First-principles data

crystal  symmetry  case  method  remark  result
diamond cubic Si  #227  complex formed by substitutional S and substitutional S, net spin 1 μB at charge +1 and 0 μB at charge 0  HSE06  depends on the cell's size; such energies were too low in their lab check  vertical transition energy for radiative electron capture, initial charge state +1 0.09 eV; vertical absorption energy for exciting an electron from the defect at charge 0 to the conduction band 0.12 eV; vertical emission energy for radiative capture of a hole by the defect in charge state 0 1.02 eV; E_opt (vertical), hole photoionization to the valence band from charge +1 1.04 eV
monoclinic HfO₂  -  complex formed by O-site C and Hf-site La, on the O site with 3 Hf neighbours at a mean 2.08 Å, net spin 1 μB at charge +2 and 2 μB at charge +1, in a metastable form at charge +2  r2SCAN  it has rearranged away from the named sites; one charge is never the lowest (negative U); such energies were too low in their lab check  vertical transition energy for radiative electron capture, initial charge state +2 1.59 eV; vertical absorption energy for exciting an electron from the defect at charge +1 to the conduction band 4.22 eV
C  Fd-3m  Ti on C's site, net spin 0 μB at charge 0 and 1 μB at charge -1  HSE06  such energies were too low in their lab check  vertical transition energy for radiative electron capture, initial charge state 0 0.37 eV; vertical absorption energy for exciting an electron from the defect at charge -1 to the conduction band 1.24 eV; vertical emission energy for radiative capture of a hole by the defect in charge state -1 4.05 eV; E_opt (vertical), hole photoionization to the valence band from charge 0 4.92 eV
β-Ga₂O₃  -  complex formed by O-site C and H in an interstitial position, on the O site with 3 Ga neighbours at a mean 1.91 Å, net spin 1 μB at charge 0 and 0 μB at charge -1  HSE06  one charge is never the lowest (negative U); such energies were too low in their lab check  vertical transition energy for radiative electron capture, initial charge state 0 0.60 eV; vertical absorption energy for exciting an electron from the defect at charge -1 to the conduction band 2.84 eV